Relaxed structures from a DFT study of Ni(CH2CHCH2)2 adsorbed on Ni-terminated δ-Ni2Si(100) (axes b < a < c)

They can include metastable forms and reference structures, such as a clean host or a free molecule. Learned potentials proposed many of the starting structures, and made any amorphous part.

A slab (C6H10Ni49Si24), relaxed in rev-vdW-DF2 with the first 32 atoms held:
89
Lattice="10.2355 0 0 -0.551 10.2207 0 0 0 25" pbc="T T F"
Ni 0.311 1.679 6
Ni 7.85 4.234 6
Ni 5.154 6.789 6
Ni 2.457 9.344 6
Ni 4.737 0.949 6.646
Ni 2.041 3.504 6.646
Ni 9.58 6.059 6.646
Ni 6.883 8.614 6.646
Si 9.008 0.055 6.872
Si 6.311 2.61 6.872
Si 3.615 5.165 6.872
Si 0.918 7.72 6.872
Si 2.542 1.332 7.232
Si -0.155 3.887 7.232
Si 7.384 6.443 7.232
Si 4.687 8.998 7.232
Ni 8.507 2.226 7.459
Ni 5.81 4.782 7.459
Ni 3.114 7.337 7.459
Ni 0.417 9.892 7.459
Ni 6.777 0.401 8.104
Ni 4.081 2.956 8.104
Ni 1.384 5.511 8.104
Ni 8.923 8.067 8.104
Ni 0.762 2.154 8.508
Ni 8.3 4.709 8.508
Ni 5.604 7.264 8.508
Ni 2.907 9.819 8.508
Ni 9.268 0.329 9.154
Ni 6.571 2.884 9.154
Ni 3.874 5.439 9.154
Ni 1.178 7.994 9.154
Si 2.291 3.77 9.22
Si 9.831 6.344 9.346
Si 7.142 8.883 9.333
Si 5.005 1.214 9.352
Si 8.759 2.489 9.692
Si 6.054 5.017 9.8
Si 3.339 7.595 9.783
Si 0.646 10.137 9.801
Ni 2.783 1.569 9.902
Ni 0.078 4.151 9.893
Ni 7.615 6.686 9.94
Ni 4.936 9.261 9.933
Ni 9.367 8.49 10.532
Ni 7.27 0.92 10.596
Ni 4.51 3.366 10.567
Ni 1.747 6.003 10.585
Ni 5.181 6.822 11.05
Ni 2.519 9.423 11.048
Ni 0.202 1.696 11.097
Ni 7.874 4.093 11.124
Ni 2.042 3.477 11.396
Ni 4.734 0.97 11.616
Ni 9.537 6.028 11.591
Ni 6.843 8.601 11.56
Si 3.572 5.148 11.926
Si 8.405 10.21 12.079
Si 2.533 1.325 12.225
Si 6.3 2.542 12.159
Si 9.99 3.886 12.157
Ni 3.071 7.344 12.229
Ni 0.409 9.846 12.243
Ni 5.789 4.749 12.253
Si 7.35 6.422 12.272
Si 0.823 7.586 12.344
Si 4.689 9.021 12.27
Ni 8.559 2.182 12.847
Ni 8.854 8.048 12.875
Ni 6.82 0.395 12.989
Ni 3.995 3.049 13.017
Ni 1.412 5.294 12.963
Ni 1.021 2.602 13.496
H 2.027 5.181 14.621
C 7.831 1.439 14.665
C 1.82 4.059 14.743
C 4.375 3.906 14.83
H 4.491 4.991 14.76
H 7.856 0.359 14.91
H 0.195 0.486 14.89
C 9.062 2.148 14.935
C 0.133 1.569 15.048
H 6.939 1.955 15.033
C 3.087 3.352 14.976
H 8.951 3.179 15.293
H 5.215 3.377 15.286
H 3.01 2.378 15.469
H 1.084 3.975 15.554
H 0.749 1.923 15.882
